DFT results

Task: estimate the DFT (r2SCAN) result for BaSrIn2 (space group R3m).
Answer: elastic Debye temperature θ_D 154.9 K

Task: estimate the DFT (r2SCAN) result for Cr2Ta5 (space group C2/m).
Answer: elastic Debye temperature θ_D 275.4 K